compound & symmetry & case & functional & remark & result \\
\hline
rutile titanium(IV) oxide & - & titanium-site aluminum, charge +1, spin 1, about Cs symmetry, nucleus: Ti with 6 O at 1.83 to 2.15 Å, 2.15 Å from the atom with the most spin & PBEsol on HSE06 geometries & - & isotropic hyperfine parameter a for ⁴⁷Ti 2.20 MHz; ⁴⁷Ti anisotropic hyperfine coupling b (A∥ = a + 2b) -0.05 MHz; nuclear quadrupole coupling constant C$_{Q}$ of ⁴⁷Ti 16.5 MHz; net spin within the atom's Voronoi cell -0.030 electrons \\
tetragonal strontium titanium trioxide & I4/mcm, tetragonal & complex formed by a vacancy on the strontium sublattice and a hydrogen interstitial defect, charge 0, spin 1/2, about C1 symmetry, nucleus: Ti with 6 O at 1.84 to 2.10 Å, 2.06 Å from the atom with the most spin & r2SCAN on HSE06 geometries & this charge is never the stable one; some of the distortion may be the host's own; in a test radical the isotropic part was over 25% off the all-electron value & isotropic hyperfine parameter a for ⁴⁷Ti 4.70 MHz; ⁴⁷Ti anisotropic hyperfine coupling b (A∥ = a + 2b) -0.21 MHz \\